Task: estimate the r2SCAN+rVV10 result for Re cluster with 3 atoms on Ta(110) (energetically preferred flat adsorption geometry).
Answer: closest Re···Re contact within the cluster 2.55 Å, min. distance to a surface tantalum atom 2.42 Å, cluster charge by Bader (QTAIM) partitioning -2.19 e, Σm_Hirshfeld over the cluster atoms (spin only) 0.0 μ_B and adhesion energy from a single-point free-cluster reference at the supported geometry (positive if bound) 16.60 eV